Computed values

Task: estimate the r2SCAN result for a $\mathrm{Ba_{Hf}}$-$\mathrm{H_{i}}$ pair in baddeleyite-type HfO$_2$ (charge state -1) (remark: such values missed their lab check).
Answer: initial-state O 1s binding-energy shift from the perfect crystal (one atom 3.3 Å from the defect's centre) -0.20 eV, initial-state O 1s binding-energy shift from the perfect crystal (one atom 3.5 Å from the defect's centre) -0.61 eV, initial-state O 1s binding-energy shift from the perfect crystal (one atom 3.7 Å from the defect's centre) -0.70 eV, initial-state O 1s binding-energy shift from the perfect crystal (one atom 3.8 Å from the defect's centre) -0.24 eV and initial-state O 1s binding-energy shift from the perfect crystal (one atom 4.3 Å from the defect's centre) -0.56 eV